Calculated properties

The (11-20) surface of rhombohedral double perovskite lanthanum nickel manganite (top layer O, then O and O, from the bulk band edges) was studied in HSE06, where its ionisation energy equals 6.57 eV.